First-principles data

Within PBEsol, tetragonal ordered Mg0.8Zn0.2O in I4/mmm, tetragonal is found to have a directionally averaged hole effective mass (harmonic mean) of 0.828 mₑ, a G_Hill of 113.5 GPa, a polycrystalline Young's modulus (Hill) of 277.3 GPa, an elastic stiffness constant C11 of 328.3 GPa and an elastic stiffness constant C12 of 63.82 GPa. rhombohedral Mg2AsH in R-3m, rhombohedral was studied in WC (remark: doubtful), where its directionally averaged hole effective mass (harmonic mean) equals 0.381 mₑ. tetragonal Li5CuO2Te in P4/mmm, tetragonal was studied in r2SCAN (remark: doubtful), where its directionally averaged hole effective mass (harmonic mean) equals 0.458 mₑ. monoclinic CoPb2I6 in C2/m, monoclinic was studied in MS0, where its directionally averaged hole effective mass (harmonic mean) equals 0.580 mₑ and its largest single-site spin moment (m_max) equals 2.586 Bohr magnetons. Within SCAN, trigonal SrAg2S2 in P-3m1, trigonal is found to have a directionally averaged hole effective mass (harmonic mean) of 0.439 mₑ. orthorhombic ordered Mg0.25Zn0.75Se0.5Te0.5 in Amm2, orthorhombic was studied in r2SCAN, where its directionally averaged hole effective mass (harmonic mean) equals 0.302 mₑ. ZnSc2SnN4 in I-4 was studied in r²SCAN+D3(BJ) (remark: doubtful), where its directionally averaged hole effective mass (harmonic mean) equals 2.286 mₑ. Within LDA, Ba2AlTaO6 in Fm-3m is found to have a directionally averaged hole effective mass (harmonic mean) of 1.128 mₑ and a frequency of the highest optical mode at Γ in the computed cell of 794.3 1/cm. monoclinic CsAlTe2 in C2/c, monoclinic was studied in HSE06, where its directionally averaged hole effective mass (harmonic mean) equals 0.969 mₑ. MgAl2Se4 in Fd-3m was studied in r2SCAN, where its directionally averaged hole effective mass (harmonic mean) equals 0.640 mₑ. Within LDA, tetragonal lead metatantalate (PbTa2O6) in P4/mmm, tetragonal (remark: doubtful) is found to have a directionally averaged hole effective mass (harmonic mean) of 0.997 mₑ. monoclinic Ir2SbAsSe2 in P2_1, monoclinic was studied in N12, where its directionally averaged hole effective mass (harmonic mean) equals 0.402 mₑ, its frequency of the highest optical mode at Γ in the computed cell equals 254.8 1/cm and its energy relative to the composition-weighted average of IrSbSe and IrAsSe in their P213 forms equals 27.32 meV per atom. Within r²SCAN+rVV10, trigonal SnPt3S8 in P-3m1, trigonal is found to have a directionally averaged hole effective mass (harmonic mean) of 1.892 mₑ. triclinic CaGa2S3Se in P1, triclinic was studied in PBEsol (remark: doubtful), where its directionally averaged hole effective mass (harmonic mean) equals 1.333 mₑ. Within r2SCAN, trigonal NaLaSe2 in P-3m1, trigonal is found to have a directionally averaged hole effective mass (harmonic mean) of 0.652 mₑ. Within v2-sregTM, tetragonal Na2CuAsSe4 in I-42m, tetragonal (remark: doubtful: the gap is so narrow that the bands may be inverted) is found to have a directionally averaged hole effective mass (harmonic mean) of 1.563 mₑ. Within EV93, rhombohedral YAuO2 in R-3m, rhombohedral (remark: doubtful) is found to have a directionally averaged hole effective mass (harmonic mean) of 0.624 mₑ. Within r2SCAN, Fr2AgInCl6 in Fm-3m (remark: doubtful) is found to have a directionally averaged hole effective mass (harmonic mean) of 0.738 mₑ. Within HSE06+D3(BJ), trigonal BTeF in P3m1, trigonal (remark: doubtful) is found to have a directionally averaged hole effective mass (harmonic mean) of 0.264 mₑ. Within rVV10, monoclinic Ge2F2IBr in Cc, monoclinic is found to have a directionally averaged hole effective mass (harmonic mean) of 1.223 mₑ, a G_Hill of 9.15 GPa, a polycrystalline Young's modulus (Hill) of 23.17 GPa, a frequency of the highest optical mode at Γ in the computed cell of 423.1 1/cm and a Poisson's ratio (Hill) of 0.266. Within r²SCAN-L, rhombohedral CaAgSeCl in R-3m, rhombohedral is found to have a directionally averaged hole effective mass (harmonic mean) of 0.825 mₑ. cubic Mg6GeO8 in Fm-3m, cubic was studied in MVS, where its directionally averaged hole effective mass (harmonic mean) equals 2.493 mₑ. Within r2SCAN, rhombohedral In3Ga3AlAs7 in R3m, rhombohedral (remark: doubtful: the gap is so narrow that the bands may be inverted) is found to have a directionally averaged hole effective mass (harmonic mean) of 0.089 mₑ. Within r²SCAN+rVV10, trigonal ordered Hf0.6Zr0.4S1.2Se0.8 in P3m1, trigonal is found to have a directionally averaged hole effective mass (harmonic mean) of 0.284 mₑ. Within PBEsol, rhombohedral Ba2AuP in R-3m, rhombohedral (remark: doubtful) is found to have a directionally averaged hole effective mass (harmonic mean) of 1.902 mₑ. Within AK13, monoclinic Sn2ZnO3 in P2_1/m, monoclinic is found to have a directionally averaged hole effective mass (harmonic mean) of 1.652 mₑ. triclinic Be3Zn3Te4Se2 in P1, triclinic was studied in PBEsol (remark: doubtful: it relaxed to a cell whose proportions differ from the given one's by over 8%), where its directionally averaged hole effective mass (harmonic mean) equals 0.289 mₑ, its G_Hill equals 32.36 GPa, its polycrystalline Young's modulus (Hill) equals 82.13 GPa, its frequency of the highest optical mode at Γ in the computed cell equals 478.5 1/cm, its energy relative to the composition-weighted average of BeZnTe2 and BeZnSe2 in their R3m forms equals 15.34 meV per atom and its Poisson's ratio (Hill) equals 0.269. tetragonal In2S2Te in I4_1md, tetragonal was studied in AK13 (remark: doubtful), where its directionally averaged hole effective mass (harmonic mean) equals 4.402 mₑ. rhombohedral ordered Ba0.5Sr0.5S0.5Te0.5 in R3m, rhombohedral was studied in r2SCAN, where its directionally averaged hole effective mass (harmonic mean) equals 0.516 mₑ. Within PBEsol, orthorhombic Na3Sr3Zn3BiAs2 in Imm2, orthorhombic (remark: doubtful: the gap is so narrow that the bands may be inverted) is found to have a directionally averaged hole effective mass (harmonic mean) of 0.219 mₑ. rhombohedral ordered Mg0.25Cd0.25Zn0.5S in R3m, rhombohedral was studied in r2SCAN, where its directionally averaged hole effective mass (harmonic mean) equals 0.543 mₑ. Within SOGGA11, CdInGaSe2Te2 in C2 is found to have a directionally averaged hole effective mass (harmonic mean) of 0.385 mₑ.